α-cristobalite SiO2(101) with a single-silanol density of 4.9 nm⁻², reaction O-SiH2(NEt2)* + H2O → O-SiH(NEt2)(OH)* + H2 (co-reactant's ligand exchange; following O-H* + SiH2(NEt2)2 → O-SiH2(NEt2)* + HNEt2; the grafted Si is bonded to one O of the surface), 1.63 nm² supercell
functional: RPBE//r2SCAN+rVV10
remark: not checked against measurements; includes a rearrangement after desorption
E_des of the gas-phase product: -0.84 eV

β-gallium oxide, Vac_O–Vac_O center, charge +1, spin 1/2, on the O site with 3 Ga at a mean 1.91 Å and the O site with 3 Ga at a mean 1.87 Å, about C1 symmetry, nucleus: Ga with 5 O at 1.90 to 2.03 Å, 3.57 Å from the atom with the most spin
functional: r2SCAN on HSE06 geometries
remark: this charge is never the stable one
⁶⁹Ga nuclear quadrupole coupling eQV_zz/h: 28.9 MHz
site spin magnetisation (Voronoi-cell integration): 0.091 electrons

one strontium atom on an unsupported, defect-free monolayer of 1T-HfS2
functional: RPBE on r2SCAN+rVV10 geometries
remark: the same calculation in r2SCAN+rVV10 missed its lab check
E_bind at the most favourable binding site, free-atom reference, positive when bound: 2.90 eV

clean Pt(111) surface, surface Pt atom (bonded to 9 Pt, and to Si of the adsorbate; 0.2 Å above the adsorbate-free surface's top heavy atom; one of 4 alike) beside reacted Si2Cl6 (split into Cl3Si (on Pt), Cl2Si (on Pt) and Cl (on Pt)), adsorption density 0.94 nm⁻²
functional: r2SCAN on r2SCAN+rVV10 geometries
remark: other products may be lower
atoms-in-molecules (AIM) charge on Pt in the ground state: -0.47 e
Bader charge on Pt in the core-hole state, including the charge of the hole: -0.34 e
range (max − min) of Pt 4f7/2 shifts over like atoms in the initial-state approximation: 0.58 eV